## L12 Ga3Sc, averaged over orientations, single crystal with fully diffuse surfaces
PBEsol + a Boltzmann size-effect model results
remark: not checked against measurements; its bulk resistivity comes from a calculation that missed its lab check
thin-film resistivity at 295 K (5 nm thick): 20.8 μΩ cm
thin-film resistivity at 295 K (10 nm thick): 16.4 μΩ cm
thin-film resistivity at 295 K (20 nm thick): 14.0 μΩ cm
thin-film resistivity at 295 K (50 nm thick): 12.7 μΩ cm

## B2 AlSc, averaged over orientations, single crystal with fully diffuse surfaces
r2SCAN + a Boltzmann size-effect model results
remark: not checked against measurements; its bulk resistivity comes from a calculation that missed its lab check
thin-film resistivity at 295 K (5 nm thick): 32.3 μΩ cm
thin-film resistivity at 295 K (10 nm thick): 23.7 μΩ cm
thin-film resistivity at 295 K (20 nm thick): 19.0 μΩ cm
thin-film resistivity at 295 K (50 nm thick): 16.1 μΩ cm

## NiAs-type CuSn, (0001) top surface, current in that plane and perpendicular to [11-20], single crystal with fully diffuse surfaces
r2SCAN + a Boltzmann size-effect model results
remark: not checked against measurements; its bulk resistivity comes from a calculation that missed its lab check
thin-film resistivity at 295 K (5 nm thick): 16.1 μΩ cm
thin-film resistivity at 295 K (10 nm thick): 10.9 μΩ cm
thin-film resistivity at 295 K (20 nm thick): 8.04 μΩ cm

## LaPd (Cmcm, orthorhombic), (100) top surface, current in that plane and perpendicular to [001], single crystal with fully diffuse surfaces
r2SCAN + a Boltzmann size-effect model results
remark: not checked against measurements; its bulk resistivity comes from a calculation that missed its lab check
thin-film resistivity at 295 K (5 nm thick): 42.1 μΩ cm
thin-film resistivity at 295 K (10 nm thick): 36.4 μΩ cm
thin-film resistivity at 295 K (20 nm thick): 33.4 μΩ cm

## face-centered cubic Pb, (110) top surface, current in that plane and perpendicular to [1-10], single crystal with fully diffuse surfaces
r2SCAN + a Boltzmann size-effect model results
remark: the phonons aren't converged; the lattice has imaginary phonons at 295 K in one or more functionals
thin-film resistivity at 295 K (5 nm thick): 25.3 μΩ cm
thin-film resistivity at 295 K (10 nm thick): 21.8 μΩ cm
thin-film resistivity at 295 K (20 nm thick): 19.8 μΩ cm

## Al8Mo3 (C2/m, monoclinic), (101) top surface, current in that plane and perpendicular to [010], single crystal with fully diffuse surfaces
r2SCAN + a Boltzmann size-effect model results
remark: not checked against measurements; its bulk resistivity comes from a calculation that missed its lab check; it has a gap in HSE06, so may be no metal
thin-film resistivity at 295 K (5 nm thick): 751 μΩ cm
thin-film resistivity at 295 K (10 nm thick): 530 μΩ cm
thin-film resistivity at 295 K (20 nm thick): 395 μΩ cm

## CaPd5 (P6/mmm), (10-11) top surface, current in that plane and perpendicular to [-12-10], single crystal with fully diffuse surfaces
r2SCAN + a Boltzmann size-effect model results
remark: not checked against measurements; its bulk resistivity comes from a calculation that missed its lab check
thin-film resistivity at 295 K (5 nm thick): 33.6 μΩ cm
thin-film resistivity at 295 K (10 nm thick): 26.2 μΩ cm
thin-film resistivity at 295 K (20 nm thick): 22.5 μΩ cm

## CaPt5 (P6/mmm), (0001) top surface, current along [11-20], single crystal with fully diffuse surfaces
r2SCAN + a Boltzmann size-effect model results
remark: not checked against measurements; its bulk resistivity comes from a calculation that missed its lab check
thin-film resistivity at 295 K (5 nm thick): 29.2 μΩ cm
thin-film resistivity at 295 K (10 nm thick): 25.0 μΩ cm
thin-film resistivity at 295 K (20 nm thick): 22.7 μΩ cm

## beta-BMo (Cmcm, orthorhombic), (011) top surface, current along [100], single crystal with fully diffuse surfaces
r2SCAN + a Boltzmann size-effect model results
remark: not checked against measurements; its bulk resistivity comes from a calculation that missed its lab check
thin-film resistivity at 295 K (5 nm thick): 28.6 μΩ cm
thin-film resistivity at 295 K (10 nm thick): 22.4 μΩ cm
thin-film resistivity at 295 K (20 nm thick): 19.1 μΩ cm

## Al2NiSc (Cmcm, orthorhombic), (010) top surface, current along [100], single crystal with fully diffuse surfaces
r2SCAN + a Boltzmann size-effect model results
remark: not checked against measurements; its bulk resistivity comes from a calculation that missed its lab check
thin-film resistivity at 295 K (5 nm thick): 15.9 μΩ cm
thin-film resistivity at 295 K (10 nm thick): 13.7 μΩ cm
thin-film resistivity at 295 K (20 nm thick): 12.4 μΩ cm

## Heusler Cu2InSc, (110) top surface, current along [1-10], single crystal with fully diffuse surfaces
r2SCAN + a Boltzmann size-effect model results
remark: not checked against measurements; its bulk resistivity comes from a calculation that missed its lab check
thin-film resistivity at 295 K (5 nm thick): 28.8 μΩ cm
thin-film resistivity at 295 K (10 nm thick): 21.9 μΩ cm
thin-film resistivity at 295 K (20 nm thick): 17.9 μΩ cm

## Ta2Be (I4/mcm), averaged over orientations, single crystal with fully diffuse surfaces
PBEsol + a Boltzmann size-effect model results
remark: not checked against measurements; its bulk resistivity comes from a calculation that missed its lab check
thin-film resistivity at 295 K (5 nm thick): 49.4 μΩ cm
thin-film resistivity at 295 K (10 nm thick): 42.9 μΩ cm
thin-film resistivity at 295 K (20 nm thick): 39.8 μΩ cm
thin-film resistivity at 295 K (50 nm thick): 38.0 μΩ cm

## GeRh3Y2 (R-3m, rhombohedral), (10-10) top surface, current along [-12-10], single crystal with fully diffuse surfaces
r2SCAN + a Boltzmann size-effect model results
remark: not checked against measurements; its bulk resistivity comes from a calculation that missed its lab check
thin-film resistivity at 295 K (5 nm thick): 60.8 μΩ cm
thin-film resistivity at 295 K (10 nm thick): 50.0 μΩ cm
thin-film resistivity at 295 K (20 nm thick): 44.5 μΩ cm

## L12 Ga3Lu, averaged over orientations, single crystal with fully diffuse surfaces
RPBE + a Boltzmann size-effect model results
remark: not checked against measurements; its bulk resistivity comes from a calculation that missed its lab check
thin-film resistivity at 295 K (5 nm thick): 23.5 μΩ cm
thin-film resistivity at 295 K (10 nm thick): 18.8 μΩ cm
thin-film resistivity at 295 K (20 nm thick): 16.4 μΩ cm
thin-film resistivity at 295 K (50 nm thick): 15.0 μΩ cm

## Zr2Al (I4/mcm), (110) top surface, current along [001], single crystal with fully diffuse surfaces
r2SCAN + a Boltzmann size-effect model results
remark: not checked against measurements; its bulk resistivity comes from a calculation that missed its lab check
thin-film resistivity at 295 K (5 nm thick): 37.8 μΩ cm
thin-film resistivity at 295 K (10 nm thick): 34.6 μΩ cm
thin-film resistivity at 295 K (20 nm thick): 33.1 μΩ cm

## Cu2Si2Sr (I4/mmm, tetragonal), averaged over orientations, single crystal with fully diffuse surfaces
RPBE + a Boltzmann size-effect model results
remark: not checked against measurements; its bulk resistivity comes from a calculation that missed its lab check
thin-film resistivity at 295 K (5 nm thick): 23.1 μΩ cm
thin-film resistivity at 295 K (10 nm thick): 17.2 μΩ cm
thin-film resistivity at 295 K (20 nm thick): 13.9 μΩ cm
thin-film resistivity at 295 K (50 nm thick): 12.0 μΩ cm